At the DD-r2SCANH with spin-orbit coupling level, rhombohedral gallium(II) sulfide in #166 shows a smallest vertical gap relative to the band gap Eg, both from DD-r2SCANH of 0.19 eV.